Calculated properties

| Compound | Space group | System | Method | C<sub>Q</sub>(¹¹B) [MHz] | Asymmetry parameter η | Local spin population from Voronoi analysis [electrons] | PAW-sphere s spin population of the atom [electrons] | net p-electron spin within the atom's projector augmented-wave sphere [electrons] |
|---|---|---|---|---|---|---|---|---|
| h-BN | P63/mmc | Si on B's site next to a vacancy of B, at the measured lattice, charge -1, spin 1/2, about C1 symmetry, nucleus: B with 3 N at 1.40 to 1.47 Å, 1.4 Å from the atom with the most spin | HSE06 | 3.55 | 0.32 | -0.003 | -0.002 | -0.008 |